Calculated properties

r²SCAN + Boltzmann transport with a constant relaxation time gives Ni2NbAl (space group Fm-3m) (r2SCAN-relaxed structure) (remark: this method missed its lab check on Hall coefficients for a constant mean free path; the lattice has imaginary phonons at 295 K in one or more functionals) a weak-field ordinary Hall coefficient at 295 K of 1.43 ×10⁻¹⁰ m³/C. PBEsol + Boltzmann transport with a constant mean free path predicts that Pt2Al (space group Pnma) (r²SCAN geometry, b < a < c setting) (remark: the same calculation in r2SCAN missed its lab check; a component's sign depends on the scattering that is assumed) has an ordinary RH at 295 K (H ∥ a, low-field limit, negative if electron-like) of 1.11 ×10⁻¹⁰ m³/C, a low-field Hall coefficient R0 for H ∥ b at T = 295 K of 2.87 ×10⁻¹⁰ m³/C, an ordinary weak-field Hall coefficient at 295 K with the field along the c axis (negative for electron-like carriers) of -0.646 ×10⁻¹⁰ m³/C and an ordinary ⟨RH⟩ (295 K, B → 0, orientation average) of 1.11 ×10⁻¹⁰ m³/C. LAK + Boltzmann transport with a constant relaxation time gives C40 NbSi2 (r2SCAN-relaxed structure) (remark: the same calculation in r2SCAN missed its lab check on Hall coefficients for a constant mean free path; the mean Hall coefficient's sign depends on the scattering that is assumed) an ordinary RH at 295 K (H ∥ a, low-field limit, negative if electron-like) of -2.10 ×10⁻¹⁰ m³/C, an ordinary weak-field Hall coefficient at 295 K with the field along the c axis (negative for electron-like carriers) of 3.06 ×10⁻¹⁰ m³/C and an ordinary ⟨RH⟩ (295 K, B → 0, orientation average) of -0.382 ×10⁻¹⁰ m³/C. PBEsol + Boltzmann transport with a constant mean free path predicts that LiAg (space group I4_1/amd) (r2SCAN-relaxed structure) (remark: the same calculation in r2SCAN missed its lab check; the lattice has imaginary phonons at 295 K in one or more functionals; the mean Hall coefficient's sign depends on the scattering that is assumed) has an ordinary RH at 295 K (H ∥ a, low-field limit, negative if electron-like) of -1.23 ×10⁻¹⁰ m³/C, an ordinary weak-field Hall coefficient at 295 K with the field along the c axis (negative for electron-like carriers) of -1.25 ×10⁻¹⁰ m³/C and an ordinary ⟨RH⟩ (295 K, B → 0, orientation average) of -1.24 ×10⁻¹⁰ m³/C.